First-principles data

monoclinic Ti₂Se (space group C2/m) by r²SCAN -> bulk modulus B0 82 GPa
orthorhombic CsPaUO₆ (space group Imma) by r²SCAN -> mh* (∥ a) 4.2 m0, effective mass of holes in the c direction 5.0 m0, hole effective mass along the b axis 5.5 m0
trigonal Na₂OsF₆ (space group P3̄1m) by r²SCAN -> size of the spin moment per osmium atom with spin-orbit interaction included 0.95 μ_B
Y6IrTe2 (space group P-62m) by r2SCAN+rVV10 -> Y 4d electron count per atom (filled states) 2.2, barycentre of the filled part of the Y 4d band referenced to the Fermi energy -1.85 eV, Ir 5d electron count per atom (filled states) 8.0, barycentre of the filled part of the Ir 5d band referenced to the Fermi energy -2.88 eV, Te 5s electron count per atom (filled states) 1.6, barycentre of the filled part of the Te 5s band referenced to the Fermi energy -12.57 eV
cubic Sc₆Ir₇Al₁₆ (space group Fm3̄m) by r²SCAN -> ΔHf -0.9 eV per atom
KSrNpO4 (space group I4mm) by r²SCAN -> VB effective density of states at 300 K 1.1e+20 cm^-3, energy offset ΔE to the next same-spin valence band 0.74 eV, absolute energy difference between the majority- and minority-spin VBMs 2.34 eV
rhombohedral Y₈GaTe₄Se₃ (space group R3̄m) by r2SCAN+rVV10 -> electronic density of states at the Fermi level N(EF) 0.29 per eV per atom
monoclinic VMoMn₄ (space group C2) by r²SCAN -> average Bader volume of V 11.7 Å3, average Bader volume of Mo 17.8 Å3, average Bader volume of Mn 12.9 Å3
cubic LaSc₃Fe (space group Pm3̄m) by r²SCAN -> average Bader volume of La 32.1 Å3, average Bader volume of Sc 16.6 Å3, average Bader volume of Fe 41.9 Å3
orthorhombic ScPdGa₂ (space group Cmcm) by r²SCAN -> average Bader volume of Sc 11.6 Å3, average Bader volume of Pd 21.2 Å3, average Bader volume of Ga 17.1 Å3
CaMnSi2O6 (space group C2/c) by r2SCAN+U -> energy offset ΔE to the next same-spin valence band 0.02 eV
monoclinic RbPa₂SbS₈ (space group Cm) by r2SCAN+rVV10 -> Rb 4p electron count per atom (filled states) 6.0, occupied Rb 4p band centre relative to the VBM -10.13 eV, Pa 6d electron count per atom (filled states) 2.7, Pa 5f electron count per atom (filled states) 1.6, occupied Pa 5f band centre relative to the VBM -1.69 eV, Sb 5s electron count per atom (filled states) 1.8
Rb2Bi2USe6 (space group C2/m) by r2SCAN+rVV10 -> energy above hull (E_hull) 0.0 meV/atom, E_coh 3.72 eV per atom, ρ 5.80 g/cm3, ΔEf with SOC -1.032 eV per atom
tetragonal Fe₂RuZnN (space group P4/mmm) by r²SCAN -> ε″ (interband, 0.5 eV) 50, ε″ (interband, 0.75 eV) 30, ε″ (interband, 1 eV) 30, ε″ (interband, 1.25 eV) 30, ε″ (interband, 1.5 eV) 27, ε″ (interband, 2 eV) 21
tetragonal Sc₃TiCo₄ (space group P4/mmm) by r²SCAN -> ε″ (interband, 0.5 eV) 30, ε″ (interband, 0.75 eV) 20, ε″ (interband, 1 eV) 16, ε″ (interband, 1.25 eV) 14, ε″ (interband, 1.5 eV) 14, ε″ (interband, 2 eV) 18
monoclinic MnRh₄Zn₅ (space group C2/m) by r²SCAN -> average Bader volume of Mn 10.7 Å3, average Bader volume of Rh 16.9 Å3, average Bader volume of Zn 11.3 Å3
CsTl (space group Fddd) by r²SCAN -> first-order pressure coefficient of the electronic gap 33.8 meV/GPa, calculated ∂Eg/∂(ln V) -0.34 eV, calculated rate of change of the minimum vertical gap with the natural logarithm of volume -1.23 eV, bulk modulus 10.0 GPa
monoclinic Ac₂PaPuN₆ (space group P2₁/c) by r²SCAN -> Ac-site Vzz -19.1 ×10²¹ V/m², actinium electric field gradient (EFG) asymmetry parameter 0.03
Mn4ZnAlC2 (space group P-6m2) by r²SCAN -> NN Mn–C separation 1.97 Å, NN Mn–Al separation 2.68 Å, NN Mn–Zn separation 2.69 Å
CoPt4Cu5 (space group P-1) by r²SCAN -> calculated Eg 0.0 eV
trigonal Ti₃VIn₂ (space group P3̄m1) by r²SCAN -> reflectance at 450 nm 52 %, reflectance at 550 nm 52 %, reflectance at 633 nm 51 %, reflectance at 650 nm 50 %
monoclinic ZrTi₂Pd₄Sb₄ (space group Pm) by r²SCAN -> Zr 4d electron count per atom (filled states) 3.0, barycentre of the filled part of the Zr 4d band referenced to the Fermi energy -2.49 eV, Ti 3d electron count per atom (filled states) 2.9, barycentre of the filled part of the Ti 3d band referenced to the Fermi energy -1.71 eV, Pd 4d electron count per atom (filled states) 9.3, barycentre of the filled part of the Pd 4d band referenced to the Fermi energy -3.59 eV
Pb2AcAgS4 (space group Cmcm) by r2SCAN+rVV10 -> Ag-site Vzz -3.61 ×10²¹ V/m², silver electric field gradient (EFG) asymmetry parameter 0.98, Pb-site Vzz -2.03 ×10²¹ V/m², lead electric field gradient (EFG) asymmetry parameter 0.27, Ac-site Vzz -26.9 ×10²¹ V/m², actinium electric field gradient (EFG) asymmetry parameter 0.37
tetragonal NdCo₂B₂ (space group I4/mmm) by r²SCAN -> shear modulus of elasticity 98.9 GPa, Young's modulus (Y) 243 GPa, ν 0.23, ρ 7.45 g/cm3, bulk modulus 147 GPa, universal anisotropy 0.37